homogeneous gas-phase silylation step ReF₆ + Si₂H₆ → Re(SiH₃)F₅ + SiH₃F
functional: ωB97X-D3(BJ)
Re-Si distance (new bond in the first product): 2.50 Å
Re-Si Mayer bond order (new bond in the first product): 0.91
Hirshfeld charge on the Re in the first product: 0.72 e
Si-F distance (new bond in the second product): 1.61 Å
Si-F Mayer bond order (new bond in the second product): 1.06
Hirshfeld charge on the Si in the second product: 0.43 e